Calculated properties

Compound, System, Method, Remark, Result
Zr(NEtMe)4 adsorbed on α-cristobalite SiO2(101) with 4.9 single silanols per nm², associative (non-dissociative) adsorption at 0.61 nm⁻², RPBE-D3//r2SCAN+rVV10, "the same calculation in r2SCAN+rVV10 missed its lab check; at best metastable, as a reacted form is lower in r2SCAN+rVV10", adsorption energy (negative if bound) -1.05 eV
"atomic Cl adsorbed on fluorinated anatase TiO2(101), with 5.2 terminal F and 5.2 bridging F per nm²", coverage of 0.86 nm⁻², r2SCAN+rVV10, not checked against measurements, adsorption energy (negative if bound) -0.18 eV; adsorption energy (against half a free Cl2 molecule) 1.13 eV